DFT results

Q: What does PBEsol give for LaBrCl2 (space group Pm) (remark: doubtful)?
A: The hole mass (harmonic mean over directions) is 1.070 m_e.

Q: What does optB88-vdW give for Y2GeSnO7 (space group Cm, monoclinic) (-0.75% isotropic strain within the (010) plane) (remark: doubtful)?
A: The hole mass (harmonic mean over directions) is 2.362 m_e.